Within DFT (r2SCAN), CsLuScF7 (Amm2) is found to have an average distance between Lu and its 7 nearest neighbours of 2.178 Å.